Computed values

Crystal, Space group, System, Theory, Remark, E_form [eV]
Si2CN4, Aea2, "neutral N-on-C antisite, 28-atom cell, from the pure elements", GGA-PBE, doubtful: it includes the strain energy of another functional's geometry, 2.9
PbS, I4/mmm, "neutral missing S atom, +2.25% biaxial (001) strain, 32-atom supercell, Pb-rich conditions", PET-OMat-S (machine-learned potential), -, 1.2